First-principles data

low-cristobalite SiO2(101) (NH2 coverage: 4.9 nm⁻²), band of the N-H stretch of weakly hydrogen-bonded NH2 bonded to Hf and Si (one mode per cell) at the reacting site after the step N-H* + HfCl4 → N-HfCl3* + HCl, 1.6 nm² cell by DFT-PBEsol (remark: one of several forms of this termination; the product may have lower forms) -> mean length of the bonds involved in the stretch 1.036 Å